Calculated properties

Crystal  Symmetry  System  Method  Magnetic moment [μB/atom]
tetragonal Fe2 Pr1 Si2 (101) surface  I4/mmm  3.6 Å film  PBEsol+SOC  0.12